Computed values

r2SCAN+rVV10 predicts that the etch step CH3Cl(g) → CH3 (on 3 W) + Cl (on 3 W) (CH3Cl breaking its C-Cl bond) on WC(0001) with W termination, clean (0.88 nm² surface cell) has a zero-point correction to the activation barrier (from the adsorbed state) of -0.08 eV, a zero-point correction to the transition-state energy (relative to the separated reactants) of -0.05 eV, a zero-point correction to the adsorption energy before reaction of 0.03 eV and a zero-point correction to the reaction energy (from the separated reactants to the product) of -0.05 eV.

hybrid DFT (HSE06) predicts that Hf on Al's site next to Mg on Al's site in α-Al2O3 [R-3c] (charge -1, spin 1/2, about C3 symmetry, nucleus: Al with 6 O at 1.86 to 1.99 Å, 3.73 Å from the atom with the most spin) (remark: the isotropic part lacks core polarization) has a principal ²⁷Al hyperfine value (smallest in size) of 0.16 MHz, a principal ²⁷Al hyperfine value (middle in size) of 0.16 MHz and a principal ²⁷Al hyperfine value (largest in size) of 3.64 MHz.

BEEF-vdW on rescaled rev-vdW-DF2 geometries predicts that substitutional W at the Si site 2.6 Å below the Si/Ti-terminated Ti₅Si₃(0001) surface (remark: the same calculation in rev-vdW-DF2 missed its lab check on pure metals; reference state: run without spin, though it may be magnetic) has a segregation energy (from the like site 5.1 Å deep, negative if this site is favored) of -0.35 eV.

r2SCAN+rVV10 with HSE06 band edges predicts that a Rh_As center in monoclinic As₂Se₃ [P2₁/c] (occupying 4e with 3 Se neighbours at an average 2.42 Å) has a zero phonon line (hole capture at charge -1) of 1.43 eV, a relaxation energy (hole capture at charge -1) of 0.26 eV, a mean phonon energy (hole capture at charge -1) of 21 meV, a lower bound on the Huang Rhys factor (hole capture at charge -1) of 12.5, a classical barrier to nonradiative capture (hole capture at charge -1) of 1.30 eV and an emission width at 300 K (hole capture at charge -1) of 0.28 eV.

PBEsol on HSE06 geometries predicts that an N dangling bond (backed by two Si) (charge -1; 3.2 Å into the amorphous Si3N4 from the interface at the Ga face (0001) of GaN; nearest its centre are N at 0.0 Å, Si at 1.7 Å and Si at 1.7 Å) in a stack of Si₃N₄ on polar-face GaN (remark: atoms' shifts narrowly missed their lab check; one small model of the interface; the defect has rebonded away from its first site) has an initial-state N 1s binding-energy shift caused by the defect (one atom 0.0 Å from the defect's centre) of -0.55 eV, an initial-state Si 2p binding-energy shift caused by the defect (mean over 2 atoms 1.7 Å from the defect's centre) of -0.41 eV, an initial-state Si 2p binding-energy shift caused by the defect (one atom 1.8 Å from the defect's centre) of -0.77 eV, an initial-state N 1s binding-energy shift caused by the defect (mean over 2 atoms 2.4 Å from the defect's centre) of -0.66 eV, an initial-state N 1s binding-energy shift caused by the defect (one atom 2.8 Å from the defect's centre) of -0.32 eV and an initial-state N 1s binding-energy shift caused by the defect (one atom 2.9 Å from the defect's centre, the lower in value of 2 sorts there) of -0.41 eV.

DFT (r2SCAN) predicts that an extra Rh atom in amorphous SiO2 of low density (charge +1, mean over cells) (remark: the glass is a bond-switching model) has a Bader charge of Rh (at the transition state of migration) of 0.77 e, a net spin moment (at the transition state of migration) of 2 μB, a distance from Rh to its nearest atom (at the transition state of migration) of 2.29 Å and a strain energy of the glass (at the transition state of migration) of 0.42 eV.

r2SCAN+rVV10 predicts that the removal of one surface atom as CH4(g) on (0001̄) face of 4H-SiC with one H on each top C atom, after adsorbing 12.2 H atoms per nm² (0.98 nm² surface cell) (remark: not checked against measurements; a rebuilt layer, which a real surface needn't reach; an upper bound; on the hexagonally stacked one of this polytype's two terraces) has a removal energy (at the easiest site found, with any ligands taken from the surface) of 3.75 eV.

HISS + one-dimensional multiphonon theory with HSE06 coupling predicts that a Mn_Al center in rhombohedral LaAlO₃ (total spin moment of 3 μB in the +1 charge state and 4 μB in the 0 charge state) (remark: a lower electronic state was found; the carrier changes its orbital on the way; such values missed their lab check badly, and real capture can be far faster) has a direct multiphonon capture cross-section at 300 K (hole capture at charge 0) of 1.8e-19 cm².

scalar-relativistic MP2 predicts that the tantalum–lead neutral-atom pair in isolation (energies in the center-of-mass system, collision at zero impact parameter, lowest state found) (remark: not checked against measurements) has a distance of closest approach (at 300 eV) of 1.029 Å.

DFT (r2SCAN) gives Li segregated at the Σ3 (111)[11̄0] symmetric tilt grain boundary in fcc Cu (one segregated atom for every 0.66 nm² of boundary) (remark: not checked against measurements) a free-surface segregation energy from a substitutional site in bulk Cu (negative if bound) (solute at its most stable site on either fracture surface) of -0.80 eV.

DFT (r2SCAN) predicts that the V_Ga–Ti_Ga pair in β-Ga₂O₃ [C2/m] (most favourable atomic arrangement for each defect charge) (remark: the spin is unsure; not checked against measurements) has a relaxation volume (charge +1, Fermi level at the valence band top) of -0.6 Å³ and a relaxation volume (charge +1, Fermi level at the conduction band bottom) of 6.7 Å³.

rev-vdW-DF2 predicts that Ni(cyclo[CCHCHCHCH])(NO) adsorbed on Al-terminated Ni2Al3(10-11) (remark: this method missed its lab check; some starts fell apart, so it may be short-lived) has a formation energy (against Ni(s), CH4(g), NH3(g), H2O(g) and H2(g)) of 6.29 eV.

r2SCAN+rVV10 gives lone hafnium atom on a free-standing one-layer 1H-WSe₂ membrane with a small pore of two neighbouring missing Se columns (TS for passing through the sheet) a distance from the sheet's mid-plane of 0.01 Å, a Bader charge of Hf of 1.51 e, a Hirshfeld moment of Hf of 0.01 μB, a net spin moment of 0.0 μB, a shortest Hf-Se distance of 2.64 Å and a shortest Hf-W distance of 2.64 Å.

RPBE gives H diffusion along the Σ3 (110) twist grain boundary in bcc Mo (remark: the same calculation in r2SCAN missed its lab check) an activation energy including any defect formation (along [1-12]) of 0.41 eV, an activation energy including any defect formation (along [1-1-1]) of 0.42 eV, an activation energy in the easiest direction minus the bulk's of 0.25 eV and an activation energy in the easiest direction minus the bulk's, plus the segregation energy of -0.27 eV.

RPBE//r2SCAN+rVV10 gives the etch step (*O)2SiF2 + F(g) → (*O)SiF3 + *O• (F• breaking the Si-O back bond, from the Si side) on amorphous SiO₂ with 4.1 F/nm² (starting geometry around one Si atom: Si-F bonds of 1.56 and 1.58 Å, Si-O bonds of 1.60 and 1.61 Å, in a cell of 1.45 nm²) (remark: r2SCAN+rVV10 missed its lab check on barriers; one patch of a glass that a learned potential made; one site of one small amorphous model; semilocal DFT tends to lower or remove radicals' barriers; the surface is metastable, as it has a lower form) an activation barrier (from an intermediate) of 0.19 eV, a transition-state energy (relative to the separated reactants) of -0.21 eV, a reverse barrier (from an intermediate) of 0.29 eV and an overall barrier (largest rise from any state to a later one) of 0.19 eV.

LAK on r2SCAN geometries gives an O atom (bonded to 3 Ga; 3.17 Å from the defect) at an O vacancy (charge 0; the missing O was bonded to 3 Ga; nearest metals Ga at 1.5 Å, Ga at 1.6 Å, Ga at 2.6 Å, In at 3.1 Å and Ga at 3.4 Å) in amorphous In-Ga-O with In:Ga = 1:2 (remark: such values missed their lab check; a learned potential made the glass) a quadrupole coupling C_Q of ¹⁷O of 3.48 MHz.

r2SCAN+rVV10//rev-vdW-DF2 predicts that the reaction CH2CHCH2* → CH2CHCH* + H* on Al/Cu-terminated θ-CuAl2(101) (remark: not checked against measurements; the surface itself rearranges) has a reaction energy (each species adsorbed separately) of 0.15 eV.

RPBE gives a single Co adatom on Pt(111) under 1.5% of biaxial compression (remark: the same calculation in r2SCAN+rVV10 missed its lab check on metal adatoms) an adsorption energy from the free atom (negative if bound) of -3.333 eV.

TASK gives an O vacancy with added N near the interface of monoclinic HfO₂(001) on amorphous SiO₂ (1.5 Å from interface 1 in m-HfO₂) (remark: one site in one model; the same calculation in HSE06 missed its lab check) a transition level above valence band of monoclinic HfO2 (+2/0) of 1.38 eV and a transition level above valence band of monoclinic HfO2 (0/-1) of 1.52 eV.

PBEsol on rescaled r2SCAN geometries gives the substitutional-interstitial Cu-N pair (Cu on the Rh site) in cubic Rh [Fm3̄m] (108-atom host supercell) (remark: not checked against measurements) a binding energy (of the most stable configuration found, positive if they attract) of 0.180 eV.

transition-state theory with Eckart tunneling on ωB97M-V//ωB97X-D3(BJ) predicts that the gas-phase reaction Hf(CH₃O)₂(OH)₂ + H₂O → Hf(CH₃O)(OH)₃ + CH₃OH (remark: this method missed its lab check on rates; overstated, as the saddle lies below the reactants) has a log10 of the reaction probability per collision (100 °C, high-pressure limit) of -3.9, a log10 of the reaction probability per collision (200 °C, high-pressure limit) of -4.2, a log10 of the reaction probability per collision (300 °C, high-pressure limit) of -4.3 and a log10 of the reaction probability per collision (400 °C, high-pressure limit) of -4.4.

r2SCAN+rVV10 predicts that an unsupported 6-cation-layer HfO₂ (001) slab cleaved from the monoclinic P21/c phase (2×1 lateral cell (53 Å²), no adsorbates, 1 substitutional Zr at Hf sites, dopants in the subsurface cation layer) (remark: this method missed its lab check) has a segregation energy from the film's middle (negative if favorable) of -0.019 eV per Zr.

DD-PBE0 on HSE06 geometries predicts that the V_O–W_Hf pair in monoclinic HfO₂ (charge +2, spin 1, on the O site with 3 Hf at a mean 2.08 Å, about C1 symmetry, nucleus: O with 1 W at 2.00 Å and 2 Hf at 2.12 to 2.14 Å, 2.0 Å from the atom with the most spin) has an isotropic ¹⁷O hyperfine coupling a of -0.09 MHz, an axial ¹⁷O hyperfine coupling b (A∥ = a + 2b) of -3.66 MHz and a net spin on the atom (in its Voronoi cell) of 0.101 electrons.

DFT (r2SCAN) gives S-doped monoclinic HfO₂ (P21/c) with S on 1.56% of anion sites (variable-cell relaxation to zero stress, Hf₃₂O₆₃S supercell) (remark: not checked against measurements) a shortest edge of the pseudocubic cell of 5.119 Å, a middle edge of the pseudocubic cell of 5.220 Å and a longest edge of the pseudocubic cell of 5.265 Å.